Computed values

non-crystalline InGaZnO4, O atom (bonded to 1 In, 1 Ga and 2 Zn; 2.68 Å from the defect) at interstitial H (charge -1; as H on metal; nearest metals Zn at 1.7 Å, In at 1.9 Å, Zn at 2.4 Å, In at 3.1 Å and Ga at 3.5 Å)
functional: LAK on r2SCAN geometries
remark: such values missed their lab check; a learned potential made the glass; usually not the lowest form at this charge
¹⁷O quadrupolar coupling constant C_Q: -1.85 MHz

amorphous 2:1:1 indium-gallium-zinc oxide, O atom (bonded to 1 Ga and 2 Zn; to 1 Ga and 3 Zn without the defect; 3.32 Å from the defect) at an O vacancy (charge +2; the missing O was bonded to 1 In, 2 Ga and 1 Zn; nearest metals Ga at 2.1 Å, Ga at 2.2 Å, In at 2.7 Å, Ga at 3.0 Å and Zn at 3.1 Å)
functional: LAK on r2SCAN geometries
remark: such values missed their lab check; a learned potential made the glass; includes a lasting rearrangement of the glass
¹⁷O quadrupolar coupling constant C_Q: 5.07 MHz

amorphous 10:1:1 indium-gallium-zinc oxide, O atom (bonded to 3 In and 1 Ga; 3.04 Å from the defect) at an O vacancy (charge 0; the missing O was bonded to 4 In; nearest metals In at 1.7 Å, In at 2.3 Å, In at 2.6 Å, In at 2.7 Å and Ga at 3.4 Å)
functional: LAK on r2SCAN geometries
remark: such values missed their lab check; a learned potential made the glass; it may ionize in a larger cell
¹⁷O quadrupolar coupling constant C_Q: -2.83 MHz